r²SCAN+U+rVV10 run on CrTlCs₂Cl₆ [No. 225] finished: formation energy per atom = -1.78 eV/atom
r²SCAN+rVV10 run on Nb₃SeBr₆Cl [No. 156] finished: ⟨q_Bader⟩(Nb) = 1.51 e, ⟨q_Bader⟩(Se) = -0.69 e, ⟨q_Bader⟩(Br) = -0.53 e, ⟨q_Bader⟩(Cl) = -0.68 e